Computed values

At the r²SCAN+rVV10 level, the band of the Si-H stretch of SiH bonded to two Si (one mode per cell) at the reacting site after the step Cl* + H* → HCl(g) (with both atoms from the first of two neighbouring top atoms that aren't dimerised (SiH-Cl and SiH-H); each site atom also has an outer H) on Si(001)-(2×1) surface terminated with hydrogen except at the reaction site (cell covering 2.4 square nanometres) (remark: not checked against measurements; this method's intensities are noisy on Si and Ge, and weak ones by twofold or more; the product may have lower forms) shows an IR intensity per cell with the field normal to the surface of 14 km/mol.

At the GGA-PBEsol level, the band of the antisymmetric C-H stretch of CH3 bonded to N (the higher in wavenumber of 2 such; 3 modes per cell) at the reacting site before the step O-Hf(C5H5)(NMe2)2* → O-HfH(C5H5)(NMe2)* + MeN=CH2 (earlier: HfCp(NMe2)3 binds at O-H and loses NMe2 as HNMe2) on alpha-cristobalite SiO2 (101) surface carrying 4.9 × 10¹⁴ single silanols/cm² (cell covering 1.6 square nanometres) (remark: not checked against measurements) shows an IR intensity per cell with the field normal to the surface of 4.9 km/mol.